With r²SCAN, we obtain for Sr2Cu3ZnGa4 (P-4m2) an ε1 at 633 nm of -14 and an imaginary permittivity ε″ at 633 nm of 13. Calculations on lanthanum nickel boride (La4NiB14) (No. 128) with r²SCAN yield a mean interband ε″ (800–2500 nm) of 28.